DFT (r2SCAN) predicts that Sr$_2$Pt$_4$AgSn$_3$ intermetallic (P-4m2) has a field gradient Vzz (Sr) of 1.43 ×10²¹ V/m², a field gradient's asymmetry (Sr) of 0.56, a quadrupole coupling size (Sr) of 10.6 MHz, a highest NQR line (Sr) of 1.71 MHz, a field gradient Vzz (Ag) of 2.91 ×10²¹ V/m² and a field gradient's asymmetry (Ag) of 0.00.